Computed values

* MgZn3Se4 in P-43m, no. 215, Ta-for-Zn substitution, chemically ordered alloy: r2SCAN with HSE06 band edges 0–0 transition energy for electron capture starting from charge state +2 1.52 eV, reorganisation energy λ for electron capture by a centre of charge +2 0.31 eV, average phonon energy ⟨ħω⟩ for electron trapping at a defect of charge +2 27 meV, lower bound on the HR factor for electron capture at charge +2 11.6, classical barrier height Eb for radiationless electron capture at defect charge +2 1.16 eV, spectral width of the emission at room temperature (e⁻ capture, initial q = +2) 0.31 eV
* alpha-Ga2O3 in R-3c, interstitial Pd: r2SCAN with HSE06 band edges (remark: a lower state may be missing; an unsure finite-size correction) 0–0 transition energy for electron capture starting from charge state +3 2.56 eV, reorganisation energy λ for electron capture by a centre of charge +3 1.22 eV, average phonon energy ⟨ħω⟩ for electron trapping at a defect of charge +3 72 meV, lower bound on the HR factor for electron capture at charge +3 16.8, classical barrier height Eb for radiationless electron capture at defect charge +3 0.37 eV, spectral width of the emission at room temperature (e⁻ capture, initial q = +3) 0.74 eV
* MgAl2O4 spinel in Fd-3m, no. 227, Be-for-Mg substitution: HSE06 (remark: a charge may not be stable) 0–0 transition energy for electron capture starting from charge state +1 6.81 eV, reorganisation energy λ for electron capture by a centre of charge +1 1.74 eV, average phonon energy ⟨ħω⟩ for electron trapping at a defect of charge +1 70 meV, lower bound on the HR factor for electron capture at charge +1 24.8, classical barrier height Eb for radiationless electron capture at defect charge +1 3.68 eV, peak emission energy Eem for electron capture at charge +1 (if radiative) 5.07 eV
* 2H-MoTe2 in P63/mmc, interstitial Mn: HSE06 (remark: a lower state may be missing; this method missed its lab check on levels) 0–0 transition energy for electron capture starting from charge state +1 0.77 eV, reorganisation energy λ for electron capture by a centre of charge +1 0.38 eV, peak emission energy Eem for electron capture at charge +1 (if radiative) 0.39 eV
* zinc-blende BP, Ce-for-B substitution: HSE06 (remark: not checked against measurements) zero-phonon transition energy for hole capture by the q = 0 defect 1.03 eV, Franck-Condon shift dFC for capture of a hole by a center of charge 0 0.11 eV, mean energy of the phonons coupled to hole capture by a centre of charge 0 54 meV, lower limit of the Huang-Rhys parameter for hole capture at q = 0 2.1, classical barrier ΔEb for non-radiative hole capture in the 0 charge state 1.88 eV, free-to-bound emission peak (radiative hole capture, initial q = 0) 0.92 eV
* galena (PbS) in Fm-3m, W on Pb's site: r2SCAN+rVV10 with HSE06 band edges (remark: a charge may not be stable; this method missed its lab check on levels) 0–0 transition energy for electron capture starting from charge state +4 0.43 eV, reorganisation energy λ for electron capture by a centre of charge +4 0.16 eV, spectral width of the emission at room temperature (e⁻ capture, initial q = +4) 0.21 eV
* Al7BN8 in Cm, no. 8, Co interstitial, chemically ordered alloy: r2SCAN with HSE06 band edges (remark: a lower state may be missing) zero-phonon transition energy for hole capture by the q = 0 defect 2.59 eV, Franck-Condon shift dFC for capture of a hole by a center of charge 0 0.80 eV, mean energy of the phonons coupled to hole capture by a centre of charge 0 100 meV, lower limit of the Huang-Rhys parameter for hole capture at q = 0 8.0, classical barrier ΔEb for non-radiative hole capture in the 0 charge state 1.00 eV, emission FWHM at room temperature for hole capture in charge state 0 0.68 eV
* ScAl7N8 in Cm, no. 8, vanadium-for-Al substitution, chemically ordered alloy, 2a site, 4 N neighbors, mean bond length 1.91 Å: r2SCAN with HSE06 band edges (remark: this method missed its lab check on levels) zero-phonon transition energy for hole capture by the q = 0 defect 2.76 eV, Franck-Condon shift dFC for capture of a hole by a center of charge 0 0.73 eV, mean energy of the phonons coupled to hole capture by a centre of charge 0 82 meV, lower limit of the Huang-Rhys parameter for hole capture at q = 0 8.9, classical barrier ΔEb for non-radiative hole capture in the 0 charge state 1.41 eV, emission FWHM at room temperature for hole capture in charge state 0 0.60 eV